Simulation summary

Calculations on Mo4Al in I4/m with r2SCAN yield a calculated energy band gap of 0.00 eV.